Simulation summary

With r2SCAN+rVV10//rev-vdW-DF2, we obtain for the reaction HI* → H* + I* on Ru(0001) precovered with 1.3 dmpd per nm² (1.59 nm² cell, dmpd: 2,4-dimethylpentadienyl) (remark: the same calculation in rev-vdW-DF2 missed its lab check on clean surfaces' barriers; the clean surface's value is doubtful; the saddle is mainly another motion than the bond's breaking; the clean surface's cell may differ in width) an energy of the transition state less that on the clean surface, both relative to the gas of 0.29 eV.